Simulation summary

reaction Hf(CH3O)(MeCp)(CH3)* → Hf(MeCp)(CH3)* + CH3O* on Si-terminated HfSi(210) (axes b < c < a) by optB88-vdW//rev-vdW-DF2 (remark: this method puts whole depositions too far uphill) -> reaction energy for separately adsorbed reactants and products 0.64 eV
reaction Ti(CH3CH(CH3)O)2* → Ti(CH3CH(CH3)O)(CH3C(CH3)O)* + H* on Si/Ti-terminated Ti5Si3(0001) by optB88-vdW//rev-vdW-DF2 (remark: this method puts whole depositions too far uphill; the program warned about an electronic state) -> reaction energy for separately adsorbed reactants and products -1.04 eV
Si₃H₈* dissociation to SiH₃SiH₂SiH₂* + H* on the (110) face of Si-terminated Mo₃Si carrying 3.7 N(CH₃)₂ per nm², surface cell area 1.35 nm² by r2SCAN+rVV10//rev-vdW-DF2 (remark: not checked against measurements; the layer rearranges into a higher form than its reference, and a lower one may exist; an adsorbate has partly split; the search may have missed a lower arrangement of the layer) -> reaction energy for separately adsorbed reactants and products -0.36 eV
the reaction N2H4* → NH2NH* + H* on Ir(211) precovered with 1.6 acac per nm², 1.82 nm² cell, acac: acetylacetonate by optB88-vdW//rev-vdW-DF2 (remark: not checked against measurements; the layer rearranges into a higher form than its reference, and a lower one may exist; the layer has a lower arrangement that the search missed; the search may have missed a lower arrangement of the layer) -> reaction energy for separately adsorbed reactants and products -0.27 eV
CO₂_ad → CO_ad + O_ad on the (010) facet of ScSi terminated by both Sc and Si (axis lengths c < a < b) by RPBE//rev-vdW-DF2 (remark: not checked against measurements) -> reaction energy for separately adsorbed reactants and products -0.38 eV
reaction ZrBr₄* + H* → ZrBr₃* + HBr* on Al-terminated D023-ZrAl₃(110) by optB88-vdW//rev-vdW-DF2 (remark: this method puts whole depositions too far uphill) -> reaction energy for separately adsorbed reactants and products 2.27 eV
the reaction SiH3Cl* → SiH2Cl* + H* on Si-terminated NiSi2(111) precovered with 1.7 PF3 per nm², 1.15 nm² cell by rev-vdW-DF2 (remark: not checked against measurements; an adsorbed state may be short-lived) -> reaction energy for separately adsorbed reactants and products -0.87 eV
hydrogen-terminated InN(0001) surface, reaction CH3(g) + H* → CH4(g) (abstraction by a radical) at a surface In atom, three out of four top-layer atoms carry H, 1.30 nm² simulation cell by r2SCAN+rVV10 (remark: not checked against measurements; its electronic state is in doubt) -> energy change on going from the separated reactants to the separated products -2.15 eV, product-complex energy relative to the separated reactants (products adsorbed, not yet desorbed) -2.47 eV, E_des (product) 0.32 eV
Si(100)-(2×1) saturated with coadsorbed NH₂ and H (one of each per dimer, NH₂ in a same-side arrangement along the row), etch step (*Si)2(*SiH)Si(NH2) + HCl(g) → (*Si)2SiCl(NH2) + *SiH2 (HCl breaking the Si-Si dimer bond), 1.18 nm² surface cell by RPBE//r2SCAN+rVV10 (remark: not checked against measurements) -> E_rxn (product minus isolated reactants) -0.25 eV
the reaction H2O* → OH* + H* on Si-terminated MnP-type RhSi(011) (axes b < a < c) precovered with 12.6 Si per nm², 1.58 nm² cell by rev-vdW-DF2 (remark: not checked against measurements; the surface itself rearranges; the layer rearranges into a higher form than its reference, and a lower one may exist; the search may have missed a lower arrangement of the layer) -> reaction energy for separately adsorbed reactants and products -1.05 eV
surface reaction cyclo[CH(SiH)CHCHCHCH]* → (C5H5)* + SiH* over the Si-terminated (110) plane of Mo₅Si₃ by RPBE//rev-vdW-DF2 (remark: not checked against measurements) -> reaction energy for separately adsorbed reactants and products 0.41 eV
reaction NiCp2* → Ni(Cp)* + (Cp)* on Ni/Si-terminated NiSi(010) (axes b < a < c) by rev-vdW-DF2 (remark: this method puts whole depositions too far uphill) -> reaction energy for separately adsorbed reactants and products -2.62 eV
reaction Hf(N(CH3)2)3(NH)* → Hf(N(CH3)2)3N* + H* on Hf/N-terminated HfN(100) by RPBE//rev-vdW-DF2 (remark: this method puts whole depositions too far uphill) -> reaction energy for separately adsorbed reactants and products 0.02 eV
the reaction SiHCl2* → SiHCl* + Cl* on Si/Ti-terminated C54-TiSi2(131) (axes a < b < c) by RPBE//rev-vdW-DF2 (remark: not checked against measurements) -> reaction energy for separately adsorbed reactants and products -0.94 eV
reaction NiCp(NO)* + H* → Ni(NO)* + CpH* on Al-terminated Ni2Al3(10-11) by r2SCAN+rVV10//rev-vdW-DF2 (remark: this method puts whole depositions too far uphill; a ligand is bound by another atom than usual) -> reaction energy for separately adsorbed reactants and products -0.32 eV
H₂(ads) → 2 H(ads) on Al/Ir-terminated IrAl(110), CH₃ precoverage 8.8 nm⁻², surface cell area 1.02 nm² by RPBE//rev-vdW-DF2 (remark: not checked against measurements) -> reaction energy for separately adsorbed reactants and products -0.36 eV